Formula	Space group	System	Method	Remark	Electron effective mass m* [m_e]
Cd2GeTe4	I-42m, no. 121	-	TASK	doubtful	0.88
KNiO6I	P312, no. 149	+1.2% uniaxial strain along [0001]	PBEsol	doubtful	3.63
Al8N7As	Fmm2	-	r2SCAN	-	0.31
Nb2SbO7F	Cmmm, no. 65	+3% biaxial strain in the (001) plane, other dimensions held	PBEsol	-	0.27
Rb2Ag2ZrSe4	C222	at 4 GPa	r2SCAN	-	0.53
In7GaTe3Se5	P3m1	-	r2SCAN+D3(BJ)	-	0.12
C6H14N2O10	P-1, no. 2	-	rVV10	doubtful	6.14
LaSn2TaO6	R-3, no. 148	-	r2SCAN	-	0.50
LuInCl6	C2/c, no. 15	-	vdW-DF-cx	-	1.05
Cs2SnCl2At2	I4/mmm	at 2 GPa	HSE06	-	0.25
Mg2Cd2S3Se	Cmm2, no. 35	-	HSE06	-	0.21
SrGaTaO5	C2/c, no. 15	-	PBEsol	-	0.66